DFT results

formula, symmetry, case, functional, result
Hf2Ti2C3N, R-3m, "(11-20) surface, 4.7 Å film", hybrid DFT (HSE06), work function 3.68 eV
MgSr3O, Pm-3m, -, LAK, average DOS within approximately ±0.4 eV of the Fermi level 0.643 states/eV per atom